First-principles data

A H interstitial in Cu₂HgSiTe₃S (Cm) was studied in r²SCAN+rVV10 with HSE06 band edges, where its transition level ε(-1/+1) measured from the VBM equals 0.45 eV and its transition level ε(-1/+1) measured down from the CBM equals 0.34 eV.
C substituting for O in ZnSe₂O₅ (Pbcn) (site 4c at 0 0.43 0.25) was studied in r²SCAN with HSE06 band edges (remark: further charges may be stable), where its transition level ε(+3/+4) measured from the VBM equals 0.69 eV, its transition level ε(+3/+4) measured down from the CBM equals 3.72 eV, its transition level ε(+2/+3) measured from the VBM equals 0.89 eV, its transition level ε(+2/+3) measured down from the CBM equals 3.52 eV, its transition level ε(+1/+2) measured from the VBM equals 1.42 eV and its transition level ε(+1/+2) measured down from the CBM equals 2.99 eV.
In substituting for Sn in SnB₂O₃F₂ (P31m) was studied in r²SCAN+rVV10 with HSE06 band edges, where its transition level ε(0/+1) measured from the VBM equals 1.23 eV, its transition level ε(0/+1) measured down from the CBM equals 4.57 eV, its transition level ε(-1/0) measured from the VBM equals 2.60 eV and its transition level ε(-1/0) measured down from the CBM equals 3.21 eV.
Within r²SCAN+rVV10 with HSE06 band edges, P substituting for S in TiS₃ (P2₁/m) (site 2e at 0.03 0.25 0.82) is found to have a transition level ε(+1/+3) measured from the VBM of 0.15 eV, a transition level ε(+1/+3) measured down from the CBM of 0.94 eV, a transition level ε(0/+1) measured from the VBM of 0.28 eV, a transition level ε(0/+1) measured down from the CBM of 0.81 eV, a transition level ε(-1/0) measured from the VBM of 0.53 eV and a transition level ε(-1/0) measured down from the CBM of 0.56 eV.
Er substituting for Zn in ZnSn₂O₅ (Cmcm) was studied in HSE (remark: 4f levels left out), where its transition level ε(0/+1) measured from the VBM equals 2.72 eV and its transition level ε(0/+1) measured down from the CBM equals 0.02 eV.
A native Mg interstitial in SrMg₂N₂ (P3̄m1) was studied in DD-RSH-CAM (remark: further charges may be stable), where its transition level ε(+1/+2) measured from the VBM equals 3.28 eV, its transition level ε(+1/+2) measured down from the CBM equals 0.05 eV, its transition level ε(0/+1) measured from the VBM equals 3.32 eV and its transition level ε(0/+1) measured down from the CBM equals 0.01 eV.
Within r²SCAN with HSE06 band edges, a native O interstitial in BaSbO(BO₃) (Pnma) (remark: further charges may be stable) is found to have a transition level ε(-2/0) measured from the VBM of 2.56 eV and a transition level ε(-2/0) measured down from the CBM of 2.28 eV.
Within PBE0, Ba on Hf's site next to Sn on Hf's site in monoclinic HfO2 (P21/c) (remark: the host may rearrange around Ba_Hf–Sn_Hf(0)) is found to have a transition level ε(-1/0) measured from the VBM of 2.08 eV.
An O vacancy defect in N-Nb₂O₅ (site 4i at 0.3 0 0.78) was studied in HSE (remark: further charges may be stable; By its imaginary polar vibration the perfect crystal would distort at 0 K, and these numbers are for the undistorted form), where its transition level ε(+1/+2) measured from the VBM equals 2.63 eV and its transition level ε(+1/+2) measured down from the CBM equals 0.51 eV.
Within r²SCAN with HSE06 band edges, Be substituting for B in BaAl(BO₃)F₂ (P6̄2c) (remark: further charges may be stable) is found to have a transition level ε(-1/0) measured from the VBM of 1.60 eV and a transition level ε(-1/0) measured down from the CBM of 6.70 eV.
Bi vacancy in Al2BiSb (I-42d) was studied in HSE, where its transition level ε(+1/+3) measured from the VBM equals 0.04 eV, its transition level ε(+1/+3) measured down from the CBM equals 1.23 eV, its transition level ε(-1/+1) measured from the VBM equals 0.61 eV, its transition level ε(-1/+1) measured down from the CBM equals 0.65 eV, its transition level ε(-2/-1) measured from the VBM equals 0.70 eV and its transition level ε(-2/-1) measured down from the CBM equals 0.56 eV.
Within r²SCAN with HSE06 band edges, a H interstitial in CaIn₂S₄ (Cccm) (remark: further charges may be stable) is found to have a transition level ε(-1/+1) measured from the VBM of 2.26 eV and a transition level ε(-1/+1) measured down from the CBM of 0.85 eV.
Within HSE, Li substituting for Hg in HgCd₂SeS₂ (Cmc2₁) (remark: further charges may be stable) is found to have a transition level ε(-1/0) measured from the VBM of 0.05 eV and a transition level ε(-1/0) measured down from the CBM of 1.34 eV.
Within HSE, O vacancy in NaPrO2 (I41/amd) (remark: further charges may be stable; 4f levels left out) is found to have a transition level ε(+1/+2) measured from the VBM of 2.49 eV, a transition level ε(+1/+2) measured down from the CBM of 2.25 eV, a transition level ε(0/+1) measured from the VBM of 3.69 eV and a transition level ε(0/+1) measured down from the CBM of 1.05 eV.
Within r²SCAN, Al on Ga's site next to Ca on Ga's site in beta-Ga2O3 (C2/m) is found to have a transition level ε(0/+1) measured from the VBM of -0.10 eV and a transition level ε(-1/0) measured from the VBM of 0.22 eV.
Within r²SCAN+rVV10 with HSE06 band edges, an Al-on-Zn antisite in AgZn₂AlTe₄ (I4̄2m) is found to have a transition level ε(-1/+1) measured from the VBM of 1.93 eV and a transition level ε(-1/+1) measured down from the CBM of 0.15 eV.